Computed values

| formula | symmetry | system | theory | remark | result |
|---|---|---|---|---|---|
| (101)-oriented B11 AgTi surface | P4/nmm | film thickness 8.1 Å | PBEsol | doubtful | density of states within about 0.2 eV of the Fermi level 0.957 states/eV per atom |
| Sn$_6$CuAu$_2$Ni$_3$ | P$\bar{3}$m1 | - | PET-OMat-S (machine-learned potential) | - | shear modulus (Hill average) 36.97 GPa; Young's modulus (Hill average) 97.82 GPa; elastic constant C11 128.6 GPa; elastic constant C12 74.06 GPa; elastic constant C13 65.73 GPa; elastic constant C33 163.4 GPa |
| Ca10InHg5 | Cmme | far pair | r2SCAN+SOC | - | density of states within about 0.4 eV of the Fermi level 0.799 states/eV per atom |
| Nb2Rh | I4/mcm | (101) surface, 8.0 Å film | r2SCAN+SOC | - | work function 4.28 eV |
| (100)-oriented In$_4$PtMg surface | I4/mcm | film thickness 10.3 Å | vdW-DF2 | doubtful | density of states within about 0.2 eV of the Fermi level 0.547 states/eV per atom |
| Mn$_2$NbS$_6$ | C2/m | two-dimensional (2D) nanosheet, layer count 1 | HSE06+D3(BJ) | doubtful: the cells may be in different spin or electronic states, so their differences needn't come from the stated change | density of states within about 0.2 eV of the Fermi level 0.221 states/eV per atom; spin polarisation near the Fermi level 46.92 % |
| WTaS$_2$Se$_2$ | - | Br-on-Se substitution (next to 1 Ta and 2 W) in a sheet, on 1 of 12 sublattice sites | PBEsol | - | density of states within about 0.4 eV of the Fermi level 0.439 states/eV per atom |
| Rh$_2$Nb$_2$AsP | P2$_1$/m | - | PET-MAD-S 1.6 (machine-learned potential) | - | transverse speed of sound in a polycrystal 2.690 km/s; elastic Debye temperature 366.5 K |